Computed values

Compound; Space group; System; Theory; Result
HfC; Fm-3m; Cr migration by the vacancy mechanism, on Hf's site, paired with a vacancy of Hf; r2SCAN; "Bader charge of Cr in the lowest-energy configuration 1.33 e; magnetic moment of Cr in the lowest-energy state 2.21 Bohr magnetons; relaxation volume in the lowest-energy state -3.8 Å^3; shortest Cr–C interatomic distance in the most stable configuration 2.08 Å"
orthorhombic iridium monosilicide; Pnma; chromium hopping between interstitial positions, axes b < a < c; r2SCAN; "Bader charge of Cr in the lowest-energy configuration 0.73 e; magnetic moment of Cr in the lowest-energy state 1.83 Bohr magnetons; relaxation volume in the lowest-energy state 15.8 Å^3; shortest Cr–Si interatomic distance in the most stable configuration 2.28 Å; shortest Cr–Ir interatomic distance in the most stable configuration 2.50 Å"